With optB86b-vdW, we obtain for a GaSe-supported HfSSe layer (Se-Hf-S bottom to top) in AbbA BaC registry (stacking listed bottom to top, anions in uppercase, layers strained to a common in-plane lattice constant) (remark: not checked against measurements) a valence band maximum relative to the vacuum above of -5.871 eV and a conduction band minimum relative to the vacuum above of -5.099 eV.
With r²SCAN on HSE06 geometries, we obtain for a nearest-neighbor Li_Ga–Li_i pair in beta-Ga2O3 (space group C2/m) (charge 0, spin 1/2, on the Ga site with 4 O at a mean 1.84 Å, about C1 symmetry, nucleus: O with 2 Ga at 1.88 to 2.00 Å and 1 Li at 1.90 Å, with the most spin) (remark: a lower, rearranged state exists) a quadrupole coupling eQVzz/h of ¹⁷O of -10.7 MHz and a net spin on the atom (in its Voronoi cell) of 0.717 electrons.
With r²SCAN+rVV10//rev-vdW-DF2, we obtain for the reaction Al(CH3CH(CH2)CH3)2(iPr-amd)* → Al(CH3CH(CH2)CH3)2* + iPr-amd* on Al-terminated NiAl(100) (iPr-amd: N,N'-diisopropylacetamidinate) (remark: the same calculation in rev-vdW-DF2 missed its lab check) an activation barrier from the adsorbed reactant of 0.34 eV and an energy of the transition state relative to the gas-phase reactant of -1.94 eV.
Calculations on the band of the symmetric C-H stretch of CH3 bonded to C (the higher in wavenumber of 2 such; one mode per cell) at the reacting site after the step ZnEt2 → ZnEt* + Et* on clean Ir(111) (1.0 nm² supercell) with r²SCAN+rVV10 (remark: noisy force constants; the product may have lower forms) yield a Cartesian force constant between the bond's two atoms (along the bond) of 28.8 eV/Å².
Calculations on the gas-phase reaction SnH3[N(SiMe3)2] → SnH3 + N(SiMe3)2 (hmds: bis(trimethylsilyl)amido) with r²SCAN-D4//ωB97X-D3(BJ) (remark: not checked against measurements) yield a bond dissociation energy at 0 K of 3.11 eV.
Calculations on Fe on In's site in zinc-blende InP (space group F-43m) (in its lowest form at each charge) with DD-r²SCAN yield an isotropic principal value of the elastic dipole (positive if it expands the crystal) (charge 0) of -5.5 eV.
Calculations on the band of the Hf-O stretch of OH bonded to Hf (one mode per cell) at the reacting site after the step (O)2HfCl2* + H2O → (O)2HfCl(OH)* + HCl (earlier: HfCl4 binds at O-H and loses Cl as HCl, then the grafted group loses Cl as HCl to another O-H) on hydroxylated m-HfO2(-111) with 2.3 terminal and 2.3 bridging OH groups per nm² (1.3 nm² supercell) with r²SCAN+rVV10 (remark: such values missed their lab check in r2SCAN+rVV10; the product may have lower forms) yield a harmonic wavenumber of 547 cm-1.
Calculations on the band of the antisymmetric Al-O stretch of O bonded to three Al and Hf (mixed with the motion of the slab's own bonds; one mode per cell) at the reacting site after the step O-H* + HfCl4 → O-HfCl3* + HCl on Al2O3 (amorphous, surface OH: 7.2 nm⁻²) (1.1 nm² supercell) with r²SCAN+rVV10 (remark: such values missed their lab check in r2SCAN+rVV10; one small patch, and a learned potential made the glass; other bonds also changed, which the equation doesn't show; the product may have lower forms) yield a harmonic wavenumber of 762 cm-1 and a harmonic wavenumber with D in place of H of 767 cm-1.
Calculations on WCl5 adsorbate on bixbyite Y2O3(111) bearing 3.1 bridging F per nm² from fluorination (0.52 intact molecules per nm²) with rev-vdW-DF2//r²SCAN+rVV10 (remark: not checked against measurements) yield an adsorption energy (negative if bound) of -2.97 eV.
With DFT (r2SCAN), we obtain for a substitutional vanadium impurity at the Mg site in rock-salt MgO (lowest-energy structure taken separately for each charge) (remark: the supercell may bias an open shell's anisotropy; not checked against measurements) a slope of the formation energy with tensile biaxial strain in the (001) plane (charge 0) of -26 meV/% and a slope of the formation energy with tensile strain under uniaxial stress along [110] (charge 0) of -12 meV/%.
Calculations on a Ga atom (bonded to 4 O; 3.84 Å from the defect) at an O vacancy holding one H (charge -1; as H on metal; the missing O was bonded to 1 Ga and 2 Zn; nearest metals Zn at 1.5 Å, Zn at 2.1 Å, Ga at 2.7 Å, Ga at 2.9 Å and Ga at 3.4 Å) in amorphous ternary oxide containing gallium and zinc in a mole ratio of 1 to 1 with LAK on r²SCAN geometries (remark: such values missed their lab check; a learned potential made the glass; metals trap two of the electrons) yield a quadrupole coupling C_Q of ⁷¹Ga of -17.6 MHz.
Calculations on the point defect Pd_Y in YAG (Y3Al5O12) with hybrid DFT (HSE06) (remark: less sure for a partly filled d or f shell; the host's gap may be too narrow) yield a transition level above valence band (+1/0) of 1.28 eV, a transition level below conduction band (+1/0) of 5.00 eV, a transition level above valence band (0/-1) of 2.34 eV, a transition level below conduction band (0/-1) of 3.95 eV, a transition level above valence band (-1/-2) of 4.04 eV and a transition level below conduction band (-1/-2) of 2.24 eV.
Calculations on a capacitor stack at 0 V (film: wurtzite Ga0.67Sc0.33N (0001), both electrodes: B-terminated ZrB2 (0001)) (abrupt-interface single-domain slab with 8 cation planes, minority cations forming ordered zigzag chains, film lattice imposed in plane on AlB2-type ZrB2) with r²SCAN+rVV10 (remark: not checked against measurements) yield an out-of-plane electric field in the film (negative if it opposes the polarization) of 5.4 MV/cm.
Calculations on CH3 adsorbed on Al-terminated θ-CuAl2(001) precovered with 3.3 dmap per nm² (1.83 nm² cell, dmap: 1-dimethylamino-2-propoxide) with r²SCAN+rVV10//rev-vdW-DF2 (remark: the same calculation in rev-vdW-DF2 missed its lab check on clean surfaces; the clean surface's cell may differ in width) yield a change in adsorption energy from the clean surface (positive if weaker) of -0.17 eV.
Calculations on the point defect Zn_Sn in tetragonal rutile SnO2 (μ_tot(q = -1) = 1 μB, μ_tot(q = -2) = 0 μB) with HSE06 + one-dimensional multiphonon theory (remark: the carrier changes its orbital on the way; from an extrapolated curve; near or past the s-wave limit, so it only shows fast capture; such values missed their lab check badly, and real capture can be far faster) yield a direct multiphonon capture cross-section at 300 K (hole capture at charge -2) of 2.9e-12 cm², a direct multiphonon capture cross-section at 150 K (hole capture at charge -2) of 6.4e-12 cm², a direct multiphonon capture cross-section at 450 K (hole capture at charge -2) of 1.7e-12 cm², a direct multiphonon capture coefficient at 300 K (hole capture at charge -2) of 2.9e-05 cm³/s and an activation energy of the capture cross-section near 300 K (hole capture at charge -2) of -0.03 eV.
Calculations on an O atom (bonded to 2 In and 1 Ga; to 3 In and 1 Ga without the defect; 3.14 Å from the defect) at an O vacancy holding one H (charge -1; as H on metal; the missing O was bonded to 4 In; nearest metals In at 1.9 Å, In at 2.1 Å, In at 2.4 Å, In at 2.9 Å and Ga at 3.5 Å) in amorphous oxide with a metal composition of In:Ga:Zn = 3:2:1 with DFT (r2SCAN) (remark: not checked against measurements; a learned potential made the glass; it may ionize in a larger cell; metals trap two of the electrons, and in HSE06 such forms are almost never as stable as charge +1; without the cell's charged background, about 0.2 eV higher per unit of positive charge; with the core hole its sign may differ) yield an initial-state O 1s binding-energy shift (relative to its element's mean in the defect-free film) of -0.49 eV and an initial-state O 1s binding-energy shift (relative to the same atom without the defect) of -0.06 eV.
With rev-vdW-DF2, we obtain for the reaction HfH(cyclo[CCHCHCHCH])Cp(NH)Cl* → Hf(cyclo[CCHCHCHCH])Cp(NH)Cl* + H* on Hf/N-terminated HfN(100) (remark: this method puts whole depositions too far uphill) a reaction energy (each species adsorbed separately) of 0.74 eV.
Calculations on a C atom (in a molecule with no bond to the surface; bonded to 3 H and N; one of 2 alike) of intact adsorbed HNMe2 on Si(100)-(2×1) with every dimer capped by one OH and one H, the OH groups aligned on one side of the row (adsorption density 0.85 nm⁻²) with r²SCAN ΔSCF on r²SCAN+rVV10 geometries (remark: the surface is metastable, as it has a lower form) yield a core-level C 1s binding energy (from the vacuum level of the adsorbate-free surface, calibrated to one measured line) of 290.44 eV.
With PBEsol ΔSCF on HSE06 geometries, we obtain for an O atom (bonded to 2 Hf at 1.89 to 2.01 Å with an angle of 116°; 2.7 Å from the defect's centre; 0.3 Å into the monoclinic HfO2 from the interface) at interstitial H (charge -1; 0.4 Å into the monoclinic HfO2 from the interface) in a stack of interface model of monoclinic HfO2(001) on a-SiO2 (remark: atoms' shifts narrowly missed their lab check; one small model of the interface) a core-level O 1s binding-energy shift (relative to the same atom without the defect) of -0.45 eV, an initial-state part of the O 1s shift (relative to the same atom without the defect) of -0.44 eV and a final-state (screening) part of the O 1s shift (relative to the same atom without the defect) of -0.01 eV.
Calculations on the AbbA CbbC-stacked GaSe-type Ga2SSe bilayer, upper layer Se-Ga-Ga-S and lower layer S-Ga-Ga-Se from the bottom (stacking sequence read from the bottom up, capital letters denote anions) with rev-vdW-DF2 (remark: not checked against measurements) yield an interlayer shear mode of rigid layers of 13.7 cm-1 and an interlayer breathing mode of rigid layers of 25.9 cm-1.
Calculations on the point defect Sn_Zr in monoclinic ZrO2 (space group P2_1/c) (charge -1, spin 1/2, about C1 symmetry, nucleus: O with 2 Zr at 2.01 to 2.12 Å and 1 Sn at 2.07 Å, 2.07 Å from the atom with the most spin) with hybrid DFT (HSE06) (remark: this charge is never the stable one) yield a net p spin on the atom (in its PAW sphere) of 0.045 electrons.
Calculations on N on O's site next to N on O's site in anatase TiO2 (space group I41/amd) (charge -1, spin 1/2, about C1 symmetry, nucleus: N with 3 Ti at 1.87 to 1.92 Å, part of the defect, 2.7 Å from the atom with the most spin) with DD-PBE0 on HSE06 geometries (remark: this charge is never the stable one) yield an isotropic ¹⁴N hyperfine coupling a of 8.55 MHz, an axial ¹⁴N hyperfine coupling b (A∥ = a + 2b) of 5.69 MHz, a quadrupole coupling eQVzz/h of ¹⁴N of 1.91 MHz and a net spin on the atom (in its Voronoi cell) of 0.120 electrons.
Calculations on an O atom (bonded to 3 Ga; 2.51 Å from the defect) at an O vacancy holding two H (charge +2; as one H on metal and a hydroxyl; the missing O was bonded to 1 In and 2 Ga; nearest metals Ga at 1.8 Å, Ga at 1.9 Å, In at 2.3 Å, Ga at 3.1 Å and Ga at 3.3 Å) in amorphous ternary oxide containing indium and gallium in a mole ratio of 1 to 5 with HSE06 on r²SCAN geometries (remark: such values missed their lab check; a learned potential made the glass) yield a quadrupole coupling C_Q of ¹⁷O of 3.74 MHz.
With PBEsol on r²SCAN geometries, we obtain for Rh migration by the vacancy mechanism in V2N (space group P-31m) (on V's site, paired with a vacancy of V, rich limits set by the pure elements or spontaneous vacancies, ignoring other compounds) (remark: the same calculation in r2SCAN missed its lab check; diffusion in real samples may be far faster) an activation energy of diffusion with equilibrium vacancies (V-rich) of 5.37 eV and an activation energy of diffusion with equilibrium vacancies (N-rich) of 3.69 eV.